Computed values

GGA-PBE run on Fe6PtGe in P4/mmm, -2.4% [001] uniaxial strain, lateral dimensions fixed finished: mean distance to the nearest neighbour = 2.527 Å, shortest distance from Fe to its first shell of neighbours = 2.507 Å, longest distance from Fe to its first shell of neighbours = 2.662 Å